At the r2SCAN level, gallium on the phosphorus sublattice at the In-core 30° Shockley partial dislocation in cubic InP [F-43m, cubic] (Burgers vector 1/6⟨112⟩, line along ⟨110⟩, glide plane (111), core structure: glide set, with its core atoms paired along the line, one defect per 16.7 Å of line) (remark: this method missed its lab check in Si) shows a binding energy to the dislocation (positive if they attract, Fermi level 65% of the way up the gap, charge 0 at the core and -1 in the bulk) of 1.18 eV and a binding energy to the dislocation (positive if they attract, charge 0) of 1.31 eV.
According to r2SCAN, lithium interstitial at the 30° Shockley partial in cubic Si [Fd-3m, cubic] (Burgers vector 1/6⟨112⟩, line along ⟨110⟩, glide plane (111), core structure: glide set, with its core atoms paired along the line, one defect per 15.4 Å of line) (remark: this method missed its lab check) has a binding energy to the dislocation (positive if they attract, charge +1) of 0.48 eV.
According to HSE06 on r2SCAN geometries, C-site S at the C-core Frank partial dislocation of vacancy character in hexagonal SiC [P6_3mc, hexagonal] (4H, 1/4[0001] Burgers vector, ⟨11-20⟩ line, (0001) fault, lowest core configuration found, one defect per 12.3 Å of dislocation line) (remark: the same calculation in r2SCAN missed its lab check in Si) has a binding energy to the dislocation (positive if they attract, Fermi level 0.74 eV above the valence band) of 1.25 eV and a binding energy to the dislocation (positive if they attract, Fermi level 2.27 eV above the valence band) of 2.57 eV.
According to dielectric-dependent r2SCAN hybrid on r2SCAN geometries, interstitial H at the perfect screw dislocation in GaAs [F-43m] (Burgers vector 1/2⟨110⟩, line along ⟨110⟩, core structure: glide set, reconstructed with a double period, one defect per 16.0 Å of line) (remark: the same calculation in r2SCAN missed its lab check in Si) has a binding energy to the dislocation (positive if they attract, charge +1) of 1.40 eV.
At the r2SCAN level, interstitial Na at the 90° Shockley partial in C [Fd-3m] (Burgers vector 1/6⟨112⟩, line along ⟨110⟩, glide plane (111), core structure: glide set, with the double-period reconstruction, one defect per 10.1 Å of line) (remark: this method missed its lab check in Si) shows a binding energy to the dislocation (positive if they attract, Fermi level 0.01 eV above the valence band) of 7.17 eV and a binding energy to the dislocation (positive if they attract, Fermi level 3.88 eV above the valence band) of 9.45 eV.